[SevenNet-0+D3(BJ) (machine-learned potential)] Ta3VN4 in P-6m2 (remark: without LO-TO splitting): highest-frequency Γ mode without LO–TO splitting = 604 cm^-1
[MEAM (force field)] MnFe5Ni4 in P4mm (remark: without LO-TO splitting): highest-frequency Γ mode without LO–TO splitting = 266 cm^-1
[PBEsol] As2Ga2In3Sb3 in I-4m2 (remark: without LO-TO splitting): highest-frequency Γ mode without LO–TO splitting = 222 cm^-1
[PBEsol] CoHfRuSc in P4mm (remark: without LO-TO splitting): highest-frequency Γ mode without LO–TO splitting = 284 cm^-1